Calculated properties

## TaN [P-6m2], dissolved Li, rich limits set by the pure elements or spontaneous vacancies, ignoring other compounds
PBEsol on r2SCAN geometries results
remark: the same calculation in r2SCAN missed its lab check; a structure wasn't relaxed in its final electronic state; this route is in doubt
equilibrium activation energy for diffusion by the Ta vacancy mechanism, relative to its most stable site (Ta-rich limit): 5.90 eV
activation energy for Ta-vacancy-mediated diffusion at equilibrium under N-rich conditions, referenced to the most stable site: 3.23 eV